Formula & Space group & Method & Result \\
\hline
Ti$_{4}$Ru$_{3}$Al & Pmmm & r²SCAN & bare conduction-electron plasma energy E$_{p}$ 2.93 eV; lowest principal unscreened plasma frequency 2.33 eV; lowest bulk plasmon energy 14.34 eV; opaque-surface solar absorptance α$_{sol}$ 42 %; daylight transmission at 10 nm thickness 14 %; spectral width of the hyperbolic regime 0.00 eV \\
Ba$_{4}$RhO & Cmcm & r²SCAN & bare conduction-electron plasma energy E$_{p}$ 1.85 eV; lowest principal unscreened plasma frequency 0.89 eV; lowest bulk plasmon energy 7.78 eV; opaque-surface solar absorptance α$_{sol}$ 58 %; daylight transmission at 10 nm thickness 42 %; spectral width of the hyperbolic regime 0.00 eV \\
Hf$_{2}$PdZn$_{6}$ & P-3m1 & r²SCAN & bare conduction-electron plasma energy E$_{p}$ 3.71 eV; lowest principal unscreened plasma frequency 3.35 eV; lowest bulk plasmon energy 13.88 eV; quasi-static Q$_{LSPR}$ (−ε$_{1}$/ε$_{2}$) at 633 nm 0.39; opaque-surface solar absorptance α$_{sol}$ 36 %; daylight transmission at 10 nm thickness 30 % \\
Hf$_{2}$IrGe$_{2}$ & C2/m & r²SCAN & bare conduction-electron plasma energy E$_{p}$ 3.32 eV; lowest principal unscreened plasma frequency 2.43 eV; lowest bulk plasmon energy 19.52 eV; opaque-surface solar absorptance α$_{sol}$ 48 %; daylight transmission at 10 nm thickness 22 %; spectral width of the hyperbolic regime 0.00 eV \\
CaPtAu$_{3}$ & Cmcm & r²SCAN & bare conduction-electron plasma energy E$_{p}$ 3.98 eV; lowest principal unscreened plasma frequency 3.50 eV; quasi-static Q$_{LSPR}$ (−ε$_{1}$/ε$_{2}$) at 633 nm 0.10; opaque-surface solar absorptance α$_{sol}$ 44 %; daylight transmission at 10 nm thickness 27 %; spectral width of the hyperbolic regime 0.00 eV \\
La$_{2}$NSe & R-3m & r²SCAN & bare conduction-electron plasma energy E$_{p}$ 3.50 eV; lowest principal unscreened plasma frequency 2.68 eV; lowest bulk plasmon energy 1.78 eV; threshold photon energy ħω_ib for interband absorption 0.55 eV; photon-energy span of the clear window above the plasmon 0.00 eV; opaque-surface solar absorptance α$_{sol}$ 64 % \\
SrCu$_{3}$Si & Imma & r²SCAN & bare conduction-electron plasma energy E$_{p}$ 3.86 eV; lowest principal unscreened plasma frequency 3.48 eV; lowest bulk plasmon energy 12.20 eV; quasi-static Q$_{LSPR}$ (−ε$_{1}$/ε$_{2}$) at 633 nm 0.40; opaque-surface solar absorptance α$_{sol}$ 41 %; daylight transmission at 10 nm thickness 30 % \\
Ni$_{2}$TiGe & Fm-3m & r²SCAN & bare conduction-electron plasma energy E$_{p}$ 3.76 eV; lowest bulk plasmon energy 16.73 eV; opaque-surface solar absorptance α$_{sol}$ 51 %; daylight transmission at 10 nm thickness 24 %; absorptive part ε$_{2}$ of the interband dielectric function averaged from 800 to 2500 nm 21 \\
Y8As3TeSe4 & R-3m & r2SCAN+rVV10 & bare conduction-electron plasma energy E$_{p}$ 3.83 eV; lowest principal unscreened plasma frequency 3.70 eV; lowest bulk plasmon energy 1.88 eV; photon-energy span of the clear window above the plasmon 0.00 eV; opaque-surface solar absorptance α$_{sol}$ 51 %; daylight transmission at 10 nm thickness 76 % \\
Ca6IrTe2 & P-62m & r2SCAN+rVV10 & bare conduction-electron plasma energy E$_{p}$ 1.46 eV; lowest principal unscreened plasma frequency 0.94 eV; lowest bulk plasmon energy 9.44 eV; threshold photon energy ħω_ib for interband absorption 0.36 eV; opaque-surface solar absorptance α$_{sol}$ 57 %; daylight transmission at 10 nm thickness 47 % \\
Mg4Pt2InGa & P-6m2 & r²SCAN & bare conduction-electron plasma energy E$_{p}$ 5.52 eV; lowest principal unscreened plasma frequency 3.65 eV; lowest bulk plasmon energy 13.80 eV; opaque-surface solar absorptance α$_{sol}$ 41 %; daylight transmission at 10 nm thickness 26 %; spectral width of the hyperbolic regime 0.24 eV \\
ZrTiCS & P-3m1 & r²SCAN & bare conduction-electron plasma energy E$_{p}$ 2.70 eV; lowest principal unscreened plasma frequency 2.02 eV; lowest bulk plasmon energy 21.07 eV; opaque-surface solar absorptance α$_{sol}$ 47 %; daylight transmission at 10 nm thickness 38 %; spectral width of the hyperbolic regime 0.00 eV \\